With r2SCAN, we obtain for PuNi₅ [P6/mmm] (+0.5% biaxial strain in the (0001) plane) a density of states within about 0.2 eV of the Fermi level of 1.047 states/eV per atom, a spin polarisation near the Fermi level of -2.59 % and a largest spin moment on one atom of 4.724 μB.
With HISS, we obtain for MgS [R3m] a mean electron effective mass of 0.28 m_e.
Calculations on CdAl₂HfO₆ [P-6m2] (on the lattice of CdGa2HfO6) with r2SCAN yield a reflectance at 589 nm of 8.187 %, a refractive index at 589 nm of 1.794, an extinction coefficient at 589 nm of 0.094, a refractive index at 193 nm of 2.107 and an extinction coefficient at 193 nm of 0.667.
Calculations on Hf₂Ta₂SSe₇ [P3m1] with r²SCAN+D3(BJ) yield a formation energy of -1.24 eV/atom.
Experimentally, SnSe (Pnma) has a smallest direct gap of 1.3 eV (bulk). With rVV10, we obtain for β-SnSe a calculated smallest direct gap of 0.379 eV.
With PBEsol, we obtain for Fe₂Si [P-3m1] (+1.6% uniaxial strain along [0001], other dimensions held) a density of states within about 0.2 eV of the Fermi level of 0.611 states/eV per atom, a spin polarisation near the Fermi level of 48.70 %, a largest spin moment on one atom of 2.541 μB, a magnetocrystalline anisotropy (positive for an easy axis) of -0.035 meV/atom, a magnetocrystalline anisotropy per volume (positive for an easy axis) of -0.538 MJ/m³ and an orbital moment of the most magnetic element of 0.015 μB.
Calculations on FeBi₆O₁₂ [R-3] with PBEsol yield a formation energy of -1.20 eV/atom.
With HSE06, we obtain for C12H36Cl12O6S6Tc3 [P-1] a calculated band gap of 3.13 eV.
Calculations on MgHgZn₃S₅ [Imm2] with PET-MAD-S 1.6 (machine-learned potential) yield a shear modulus (Hill average) of 25.36 GPa, a Young's modulus (Hill average) of 67.58 GPa, a Poisson's ratio (Hill average) of 0.333, a longitudinal speed of sound in a polycrystal of 4.733 km/s, a transverse speed of sound in a polycrystal of 2.370 km/s and an elastic Debye temperature of 285.1 K.
With PET-MAD-S 1.6 (machine-learned potential), we obtain for BAl2P2As [P3m1] a lowest optical phonon at the zone centre (negative if imaginary) of 62.65 cm⁻¹.
With PBEsol, we obtain for In₄AlP₄Sb [Imm2] (at 4 GPa) a median energy of the optical transitions of 3.978 eV.
Calculations on InSbSe₂ [R-3m] with vdW-DF3-opt1 yield a volume of 26.5 Å³/atom.